Within rev-vdW-DF2, ZnSnSSe (No. 186) (-0.5% biaxial strain in the (0001) plane) is found to have an effective mass of electrons of 0.43 m_e.

HfZr2Hg3 (No. 139) was studied in r2SCAN (remark: doubtful: the average over energy may be far from the value at the Fermi level itself, and can even change the other way), where its DOS near E_F (about ±0.4 eV) equals 0.666 states/eV per atom.